Simulation summary

NiCoFe₂ (space group #123), ε_biax = -0.5% in the (001) plane / DFT-PBE / a 2.877 Å / crystal density 8.267 g/cm^3 / average nearest-neighbour interatomic distance 2.462 Å / minimum distance from Co to its nearest neighbors 2.459 Å / distance from Co to its farthest first-shell neighbor 2.877 Å